crystal  symmetry  case  theory  result
orthorhombic Al3 In1 O4  Amm2, no. 38  -  r²SCAN  electron effective mass 0.94 electron masses
trigonal Ga3 In1 Se1 Te3  P3m1, no. 156  (0001) plane strained biaxially by -0.75%  rVV10  energy relative to the unstrained cell 0.807 meV/atom; mean in-plane stress, positive in tension -0.566 GPa